DFT results

With r2SCAN+U and PBEsol+U, we obtain for pentavanadium octasulfide (C2/m) a maximum polar-mode LO frequency ω_LO of 420 cm^-1.

With r²SCAN, we obtain for BiGaO3 (R3c) a maximum polar-mode LO frequency ω_LO of 616 cm^-1.

Calculations on Na5Ho4Si4O16F (I-4) with r²SCAN yield a maximum polar-mode LO frequency ω_LO of 1040 cm^-1.

With r2SCAN+U and HSE06, we obtain for K2NaMnO4 (Fddd) a maximum polar-mode LO frequency ω_LO of 863 cm^-1.